* Cl replacing Ni at the (111) twin boundary in NiSi with the MnP structure, solute coverage of one atom per 1.14 nm²: PBEsol (remark: not checked against measurements) ΔE_seg for the lowest-energy segregation site, bulk NiSi substitutional reference (negative = attractive) -1.76 eV